Simulation summary

alpha-SnSe, uniaxially strained by +0.8% along [100] | r2SCAN+rVV10 | largest Se–ligand distance in the first coordination shell 2.775 Å | ⟨ε$_⊥$⟩ -0.173 %
Rh$_2$Pd$_3$ (space group I4/mmm, #139) | LDA (remark: doubtful: it includes the strain energy of another functional's geometry) | heat of formation 0.11 eV per atom
RbICl$_2$ (space group P6$_3$/mmc, #194) | PBEsol+D3(BJ) | average electron effective mass 0.84 m0
SrAg$_5$ (space group P6/mmm, #191) | GGA-PBEsol | minimum optical phonon frequency ω$_{min}$ at the Γ point (imaginary modes negative) 50.00 cm^-1
K$_2$ScInO$_4$ (space group P2/m, #10) | LDA | volume 13.5 Å³/atom
TiNb$_3$Co$_4$Ni$_2$Al$_2$ (space group Cm, #8) | r²SCAN | heat of formation -0.21 eV per atom
Zr$_4$N$_3$ (space group R$\bar{3}$m, #166) | GGA-PBEsol (remark: doubtful: the cell is unstable against strain in DFT) | C$_{11}$ 389.9 GPa | C$_{12}$ 121.7 GPa | C$_{13}$ 126.6 GPa | C$_{33}$ 369.1 GPa | C$_{44}$ -120.0 GPa
YAgS$_2$ (space group C2/m, #12) | GGA-PBEsol | compression modulus 58 GPa
InGaB3As5 (space group Cm) | MACE-MPA-0 (machine-learned potential) | heat of formation 0.10 eV per atom
YIr$_2$Ga$_2$ (space group I4/mmm, #139) | r²SCAN | minimum optical phonon frequency ω$_{min}$ at the Γ point (imaginary modes negative) 95.28 cm^-1
TiRuPt (space group P6$_3$/mmc, #194) | PET-OMAD-S (machine-learned potential) | compression modulus 230 GPa
HfW$_2$O$_8$ (space group P$\bar{3}$m1, #164) | PET-OMat-S+D3(BJ) (machine-learned potential) | minimum optical phonon frequency ω$_{min}$ at the Γ point (imaginary modes negative) 39.36 cm^-1
B1 InN, uniaxially strained by +1.5% along [110] | GFN1-xTB (tight binding) | elastic strain energy 1.611 meV/atom | uniaxial tensile stress (negative in compression) 2.222 GPa
RbCaSbCl6 (space group P312) | optB86b-vdW | volume 32.3 Å³/atom
Cu$_2$CaSnSSe$_3$ (space group Cm, #8) | r²SCAN (remark: doubtful) | orientationally averaged effective hole mass (harmonic average) 0.756 m0
Mg2Se3O (space group P21), on the lattice of Mg2S3O | r²SCAN (remark: without LO-TO splitting) | maximum zone-center phonon frequency (no LO-TO splitting) 527 cm^-1
Al$_3$P$_2$As (space group C222, #21) | TASK | average electron effective mass 0.30 m0
Ba4FeCoO6 (space group C2/m) | CHGNet 0.3.0 (machine-learned potential) | volume 18.2 Å³/atom
BaSr$_2$Ca$_2$O$_5$ (space group C2/m, #12) | vdW-DF-cx (remark: doubtful) | orientationally averaged effective hole mass (harmonic average) 0.855 m0
HfS$_3$ (space group P2$_1$/m, #11), uniaxially strained by -4.5% along [010] | HSE06+D3(BJ) | computed VBM–CBM gap 1.40 eV [experiment: unstrained HfS3 (ZrSe3 type, P21/m): optical gap = 1.95 eV (diffuse reflectance spectroscopy)]
Hf2TaIn (space group P4/mmm) | RPA@r2SCAN | heat of formation -0.10 eV per atom
La$_4$SnGe$_3$ (space group Cm, #8), -1% isotropic strain within the (010) plane | r²SCAN (remark: without LO-TO splitting) | maximum zone-center phonon frequency (no LO-TO splitting) 170 cm^-1
BaPbI (space group R$\bar{3}$m, #166), uniaxially strained by +1% along [11$\bar{2}$0] | MACE-MPA-0+D3(BJ) (machine-learned potential) | volume 42.6 Å³/atom
MnCu4In (space group F-43m) | PET-OMat-S (machine-learned potential) | minimum optical phonon frequency ω$_{min}$ at the Γ point (imaginary modes negative) 64.66 cm^-1
kesterite-type Cu$_2$ZnSnS$_4$, +2.4% isotropic strain within the (001) plane | LDA+U | computed VBM–CBM gap 0.37 eV
Ga$_2$AlP$_3$ (space group P3m1, #156) | r2SCAN0 | computed VBM–CBM gap 3.09 eV
KNaCdSe$_2$ (space group I$\bar{4}$m2, #119) | SCAN+rVV10 | computed minimum direct band gap 1.430 eV
W$_2$Si$_3$C$_5$ (space group P3m1, #156) | LDA (remark: doubtful: it includes the strain energy of another functional's geometry) | heat of formation 0.21 eV per atom
Sn2AsI (space group R-3m) | PET-OMAD-S (machine-learned potential) | modulus of rigidity (Hill average) 13.19 GPa | modulus of elasticity (Hill average) 35.24 GPa | C$_{11}$ 52.99 GPa | C$_{12}$ 21.87 GPa | C$_{13}$ 30.17 GPa | C$_{33}$ 51.99 GPa
NaPt$_2$Se$_3$ (space group R$\bar{3}$m, #166) | HSE | minimum optical phonon frequency ω$_{min}$ at the Γ point (imaginary modes negative) 60.26 cm^-1
BeCd$_3$S$_4$ (space group P$\bar{4}$3m, #215) | r2SCAN+D3(BJ)-ATM (remark: without LO-TO splitting) | maximum zone-center phonon frequency (no LO-TO splitting) 464 cm^-1
K2NiF4-type Ca$_2$SiO$_4$, +1% isotropic strain within the (100) plane | rigid-ion Morse (force field) (remark: without LO-TO splitting) | maximum zone-center phonon frequency (no LO-TO splitting) 839 cm^-1